HSE06-D3(BJ)//r2SCAN+rVV10 predicts that the etch step (*Ge)(*GeH)2GeF + HF(g) → (*Ge)(*GeH)GeF2 + *GeH2 (HF breaking the Ge-Ge chain bond) on H-covered Ge(110) with one adatom bound to each topmost Ge (1.36 nm² cell) (remark: not checked against measurements) has a reactant adsorption energy (negative if bound) of -0.41 eV and an energy change on forming the product from the separated reactants of 0.56 eV.
ωB97M-V//ωB97X-D3(BJ) predicts that the gas-phase reaction Si(CH3)3(NHSi(CH3)3) + SiH(NH2)3 → SiH(CH3)3 + Si(CH3)3(NHSi(NH2)3) (second reactant: a molecular model of a hydride on nitride; surface modeled: silicon nitride) has a κ_Eckart (highest TS, 100 °C) of 1, a κ_Eckart (highest TS, 200 °C) of 1, a κ_Eckart (highest TS, 300 °C) of 1 and a κ_Eckart (highest TS, 400 °C) of 1.
r2SCAN ΔSCF gives a Ga atom (neighbours O at 1.80, 1.86 and 1.88 Å; H at 1.64 Å; nearest metal Zn at 2.98 Å; 1.64 Å from the defect) at an O vacancy holding two H (charge 0; as two H on metals; the missing O was bonded to 2 Ga and 1 Zn; nearest metals Ga at 1.7 Å, Ga at 1.9 Å, Zn at 3.4 Å, In at 3.9 Å and Ga at 4.1 Å) in low-density amorphous InGaZnO4 (5.24 g/cm³) (remark: not checked against measurements; a learned potential made the glass) a Ga 2p core-level binding energy shift relative to the Ga average in the defect-free film of 0.16 eV.
r2SCAN+rVV10//rev-vdW-DF2 gives *CHCHC → *CHC + *CH on CoSi(100) (Co/Si-terminated, Si precoverage 16.2 nm⁻²) (1.17 nm² cell) (remark: the same calculation in rev-vdW-DF2 missed its lab check on clean surfaces' barriers; the surface itself rearranges; the layer rearranges into a lower form than its reference; the layer is metastable; only an estimate, as no saddle converged; the slab's lower magnetic state isn't used) a forward barrier E_a,fwd, referenced to the adsorbed reactant of 1.56 eV, a reverse reaction barrier with respect to separately adsorbed products of 2.43 eV and a ΔΔE_TS (covered − clean, each vs. gas phase) of -1.13 eV.